Simulation summary

Compound  Symmetry  Case  Functional  Remark  E − E(Cm order, 14% unlike pairs) [meV atom⁻¹]
Pb2Sn2HgS5  Cm  Cm order with 50% unlike pairs  DFT (LDA)  doubtful: it includes the strain energy of another functional's geometry  0.026